Computed values

Within rev-vdW-DF2, ordered Cd0.625Hg0.375O (space group P1, #1) is found to have a calculated band-gap energy of 0.67 eV.

a (1 0 1)-oriented PdFe4Hf5 surface (space group P4/mmm, #123) (6.0 Å film) was studied in hybrid DFT (HSE06), where its calculated band-gap energy equals 0.00 eV.

CuSrO6I (space group P312, #149) was studied in DFT-PBEsol, where its calculated band-gap energy equals 0.45 eV.

Mo3Se2S2Te2 (space group Cm, #8) was studied in DD-r²SCANH, where its calculated band-gap energy equals 1.09 eV.

Within HSEsol, the (100) surface of ScCuSSe (space group C2/m) (12.4 Å film) is found to have a calculated band-gap energy of 1.65 eV.

Within HISS, a (0 1 0)-oriented ScLuY2O6 surface (space group P21/c, #14) (8.2 Å film) is found to have a calculated band-gap energy of 5.39 eV.

a (0 1 0)-oriented HgK2SeTe surface (space group P21/m, #11) (9.1 Å film) was studied in r²SCAN+D3(BJ)-ATM, where its calculated band-gap energy equals 2.16 eV.

Within DFT-PBEsol, MnTiSb (space group Pnma, #62) is found to have a calculated band-gap energy of 0.00 eV.